{"formula": "monoclinic CaPtSi", "sg": "P2_1/c", "case": "structure optimized with r2SCAN, axes chosen so that c > a > b", "xc": "PBEsol + Boltzmann transport with a constant mean free path", "remark": "not checked against measurements", "Δρ_⊥/ρ_0 (orbital, averaged over three axes, Bλ = 100 T·nm) [%]": 1.4, "Δρ_⊥/ρ_0 (orbital, averaged over three axes, Bλ = 1000 T·nm) [%]": 58, "three-axis-averaged longitudinal orbital magnetoresistance at Bλ = 100 T·nm [%]": 0.52, "three-axis-averaged longitudinal orbital magnetoresistance at Bλ = 1000 T·nm [%]": 13}
{"formula": "h-boron nitride", "case": "H–vacancy defect pair (H_i–V_B), at the measured lattice, charge -1, spin 1/2, about C2v symmetry, nucleus: H with 1 N at 1.02 Å, part of the defect, 1.87 Å from the atom with the most spin", "xc": "r2SCAN on HSE06 geometries", "A_iso(¹H) [MHz]": 1.18, "¹H dipolar hyperfine coupling T (A∥ = a_iso + 2T) [MHz]": -7.77, "net spin within the atom's Voronoi cell [electrons]": 0.023}
{"formula": "gaseous HfH3(SH)", "case": "name: trihydrido(sulfanyl)hafnium", "xc": "ωB97M-V//ωB97X-D3(BJ)", "Hf-centred 5d character of the orbital holding the additional electron in the structurally relaxed anion [%]": 85, "H-centred 1s character of the orbital holding the additional electron in the structurally relaxed anion [%]": 4, "fraction of the relaxed anion's excess-electron orbital outside the occupied free-atom shells [%]": 6, "RMS radius of the excess-electron orbital in the relaxed anion [Å]": 1.7}
{"formula": "monoclinic InGaZnO4 (IGZO)", "sg": "P2/m", "case": "N–N defect pair (N_O–N_O), Ga and Zn ordered in rows, charge +3, spin 1/2, on the O site with 2 Ga and 2 Zn at a mean 1.99 Å and the O site with 1 Ga and 3 In at a mean 2.15 Å, about Cs symmetry, nucleus: In with 5 O at 2.09 to 2.19 Å, 2.96 Å from the atom with the most spin, mean of 2 alike", "xc": "PBEsol on HSE06 geometries", "¹¹⁵In nuclear quadrupole coupling constant [MHz]": 240, "net spin within the atom's Voronoi cell [electrons]": 0.009}
{"formula": "vitreous TiO2", "case": "reaction Ti-O + H2O → Ti-OH + H-O of one molecule with one Ti-O bond, at one 1.88 Å bond picked for a low transition state, with the attacked Ti bonded to 5 O, and the leaving O to 3 Ti at angles of 101° and 127° to the bond, before the molecule comes", "xc": "r2SCAN+rVV10", "remark": "a learned potential made the glass", "Bader effective charge of the Ti being attacked [e]": 2.29, "partial charge (Bader) on the leaving O [e]": -1.16}
{"formula": "gaseous CH2SiMe3", "case": "name: trimethylsilylmethyl radical", "xc": "r2SCAN-D4//ωB97X-D3(BJ)", "remark": "not checked against measurements", "IE_v [eV]": 8.67, "adiabatic ionization energy (AIE) including structural rearrangement of the cation [eV]": 6.56, "EA_v [eV]": 0.37, "anion VDE [eV]": 0.96}
{"formula": "Nb5Ga4", "sg": "P63/mcm", "case": "r2SCAN structure", "xc": "r2SCAN with spin–orbit coupling", "(ρ₀λ)_a, constant mean free path [×10⁻¹⁶ Ω m²]": 29.8, "resistivity–mean free path product for transport along c, constant-λ approximation [×10⁻¹⁶ Ω m²]": 23.8, "ρ_0λ from the directionally averaged conductivity in the constant-mean-free-path approximation [×10⁻¹⁶ Ω m²]": 27.5}
{"formula": "amorphous HfAl2O5", "case": "reaction Al-O + NH3 → Al-NH2 + H-O of one molecule with one Al-O bond, at one 1.85 Å bond picked as typical, with the attacked Al bonded to 5 O, and the leaving O to 3 Al at angles of 100° and 131° to the bond", "xc": "PBE0-D3(BJ) on r2SCAN+rVV10 geometries", "remark": "the same calculation in r2SCAN+rVV10 missed its lab check on reaction energies; a learned potential made the glass; other bonds change too; the search is unsure in glasses with a metal", "energy change on reaction, starting from the free gas and the gas-free glass (negative when favoured) [eV]": 1.46}
{"formula": "amorphous In-Ga-Zn-O (In:Ga:Zn = 3:1:1)", "case": "O atom (bonded to 1 Ga and 2 Zn; 2.70 Å from the defect) at an O vacancy (charge 0; the missing O was bonded to 1 In and 3 Zn; nearest metals In at 1.2 Å, Zn at 2.0 Å, Zn at 2.4 Å, Zn at 2.8 Å and Zn at 3.3 Å)", "xc": "r2SCAN meta-GGA", "remark": "not checked against measurements; a learned potential made the glass; with the core hole its sign may differ", "O 1s binding energy shift without final-state effects, relative to the O average in the defect-free film [eV]": 0.11, "initial-state O 1s core-level binding energy shift relative to the same atom in the defect-free structure [eV]": 0.33}
{"formula": "tetragonal SrTiO3", "sg": "I4/mcm", "case": "vacancy of Ti, charge -1, spin 1/2, about C1 symmetry, nucleus: O with 2 Ti at 1.86 to 2.06 Å and 3 Sr at 2.70 to 2.84 Å, 2.9 Å from the atom with the most spin", "xc": "PBEsol on HSE06 geometries", "remark": "this charge is never the stable one; the state is in doubt; some of the distortion may be the host's own", "¹⁷O isotropic hyperfine coupling constant [MHz]": -4.77, "electron–nuclear dipolar coupling constant T for ¹⁷O (A∥ = A_iso + 2T) [MHz]": -4.51, "eQV_zz/h at the ¹⁷O nucleus [MHz]": 0.90, "net spin within the atom's Voronoi cell [electrons]": 0.029}
{"formula": "Mo-substituted orthorhombic Pca2_1 HfO2 (Mo on 12.5% of cation sites) compensated by vacancies on 6.25% of cation sites", "case": "at zero stress, single quasirandom Hf26Mo4O64 supercell without domain walls, tensor axes: 1 long axis, 3 along P (P = 0 in fluorite)", "xc": "DFT (PBEsol)", "remark": "not checked against measurements; functionals disagree widely", "piezoelectric coefficient e33 [C/m²]": -1.87}
{"formula": "sinoite (disilicon dinitride oxide)", "case": "H–vacancy defect pair (H_i–V_Si), charge -2, spin 1/2, about C1 symmetry, nucleus: N with 3 Si at 1.72 to 1.75 Å, 2.65 Å from the atom with the most spin", "xc": "HSE06 hybrid DFT", "isotropic hyperfine parameter A_iso of ¹⁴N [MHz]": 8.96, "dipolar hyperfine coupling T of ¹⁴N (A∥ = A_iso + 2T) [MHz]": 4.52, "quadrupolar coupling constant C_Q for nitrogen-14 [MHz]": -1.90, "η_Q": 0.09, "net spin within the atom's Voronoi cell [electrons]": 0.078, "atomic s spin population ρ_s (PAW sphere) [electrons]": 0.004}